Simulation summary

4H polytype SiC(112̄0), adsorbed Cl coverage 7.5 nm⁻² on the initially clean surface, reaction HCl(g) → Cl(surface) + 1/2 H2(g), 1.07 nm^2 surface supercell by r²SCAN+rVV10 (remark: this method missed its lab check on metals) -> average ΔE of reaction over the coverage range from zero to the present coverage -1.46 eV